{"formula": "GaN (gallium nitride)", "case": "Mn-S pair (Mn(Ga)–S(N)), charge 0, Cs symmetry, local vibrational mode: the 2nd highest of 3, in a phonon gap", "xc": "r2SCAN meta-GGA", "remark": "its lab check passed, but had no case like this", "harmonic isotope shift for ³²S → ³⁴S at the S atom of the defect [1/cm]": -9.2}
{"formula": "zinc-blende GaAs", "sg": "F-43m", "case": "Mg on Ga's site next to N on As's site, charge -1, C3v symmetry, local vibrational mode: the 3rd highest of 3", "xc": "r2SCAN meta-GGA", "ν_harm(¹⁵N) − ν_harm(¹⁴N) for isotopic substitution of the defect N [1/cm]": -0.6, "change in harmonic vibrational wavenumber when magnesium-26 replaces magnesium-24 in the defect center [1/cm]": -6.0}
{"formula": "InP (indium phosphide)", "case": "S-H pair (S(P)–H(i)), charge 0, C3v symmetry, local vibrational mode: the 2nd highest of 4 found about its light atoms, a bend or wag of H across its bond to In, 2-fold degenerate", "xc": "r2SCAN meta-GGA", "remark": "the structure may be metastable in r2SCAN", "harmonic frequency shift on replacing the defect's hydrogen with deuterium [1/cm]": -195.9, "ratio of harmonic wavenumbers before and after replacing the H atom in the defect with deuterium": 1.385}
{"formula": "bixbyite In2O3", "sg": "Ia-3", "case": "interstitial O next to interstitial O, charge -2, C1 symmetry, local vibrational mode: the 4th highest of 5, mostly of atoms other than the defect's O and O", "xc": "r2SCAN meta-GGA", "remark": "its lab check passed, but had no case like this", "harmonic isotopic frequency shift on replacing ¹⁶O with ¹⁸O at both O sites of the defect [1/cm]": -1.2}
{"formula": "ferroelectric orthorhombic hafnium oxide", "case": "Mg-N pair (Mg(Hf)–N(O)), charge +3, at a 3-fold site of O, C1 symmetry, local vibrational mode: the 2nd highest of 3, an asymmetric O-N-O stretch", "xc": "r2SCAN meta-GGA", "remark": "its lab check passed, but had no case like this", "ν_harm(¹⁵N) − ν_harm(¹⁴N) for isotopic substitution of the defect N [1/cm]": -26.0}